Computed values

| Crystal | Symmetry | System | Theory | Result |
|---|---|---|---|---|
| Na₄Ga₃Ge | Pmm2, No. 25 | - | MS0 | density of states N(E) averaged over approximately EF ± 0.2 eV 0.523 states/eV per atom |
| Y4Co2InGa3 | Cm | -1.5% uniaxial strain along [010] | DFT (PBEsol) | density of states N(E) averaged over approximately EF ± 0.2 eV 0.723 states/eV per atom; E_strained − E_unstrained 0.327 meV atom⁻¹; axial stress under uniaxial loading (tensile positive) -0.477 GPa |
| Mg2Cu | P-3m1 | - | DFT (PBEsol) | density of states N(E) averaged over approximately EF ± 0.2 eV 0.361 states/eV per atom |
| La2CrCu3P4 | P-4m2 | - | HSE06 hybrid DFT | density of states N(E) averaged over approximately EF ± 0.2 eV 0.149 states/eV per atom; spin polarization near the Fermi level -4.90 %; largest local magnetic moment (spin contribution) 3.776 Bohr magnetons |
| Cu₂Au₂In₃Sn | Pmm2, No. 25 | - | MS-PBEl | density of states N(E) averaged over approximately EF ± 0.2 eV 0.316 states/eV per atom |
| AuSe | I4/m, No. 87 | - | DFT (PBEsol) | density of states N(E) averaged over approximately EF ± 0.2 eV 0.280 states/eV per atom |
| MoS2 | P63mc | on the lattice of VS2 | BEEF-vdW | density of states N(E) averaged over approximately EF ± 0.2 eV 0.475 states/eV per atom |
| Zr₂Cr₂CN₃ | Imm2, No. 44 | at the lattice parameters of Zr₂Mo₂CN₃ | r2SCAN meta-GGA | density of states N(E) averaged over approximately EF ± 0.2 eV 0.432 states/eV per atom; spin polarization near the Fermi level 43.02 %; largest local magnetic moment (spin contribution) 1.698 Bohr magnetons |
| Ca₃YPt₄ | I4/mmm, No. 139 | [001] axis strained uniaxially by -1.5% | AM05 | density of states N(E) averaged over approximately EF ± 0.2 eV 0.314 states/eV per atom |
| Hf₄Pd | I4/mmm, No. 139 | - | r2SCAN meta-GGA | density of states N(E) averaged over approximately EF ± 0.2 eV 0.917 states/eV per atom |
| Mg₂Ir₃Ga | R3̄m, No. 166 | at the lattice parameters of Mg₂Co₃Ga | r2SCAN meta-GGA | density of states N(E) averaged over approximately EF ± 0.2 eV 0.972 states/eV per atom; VRH shear modulus G 61.38 GPa; Young's modulus E in the Hill approximation 173.5 GPa; elastic modulus C11 541.9 GPa; elastic modulus C12 431.8 GPa; elastic modulus C13 209.8 GPa |
| Pd₃Zn₂In | P4/mmm, No. 123 | [100] axis strained uniaxially by -3.6% | DFT-LDA | density of states N(E) averaged over approximately EF ± 0.2 eV 0.308 states/eV per atom |
| Ti₄RuRh | P4/mmm, No. 123 | - | DFT-LDA | density of states N(E) averaged over approximately EF ± 0.2 eV 0.796 states/eV per atom |
| TiPtSi2 | Pmmm | -1% uniaxial strain along [010] | LAK | density of states N(E) averaged over approximately EF ± 0.2 eV 0.526 states/eV per atom; average Fermi velocity 5.038 10⁵ m/s; E_strained − E_unstrained 0.138 meV atom⁻¹; axial stress under uniaxial loading (tensile positive) -0.326 GPa |
| TiMoIr4Ag2 | P-4m2 | - | DFT (PBEsol) | density of states N(E) averaged over approximately EF ± 0.2 eV 0.682 states/eV per atom |
| Hf₃NiRh₂ | P4/mmm, No. 123 | - | PBEsol+SOC | density of states N(E) averaged over approximately EF ± 0.2 eV 0.918 states/eV per atom |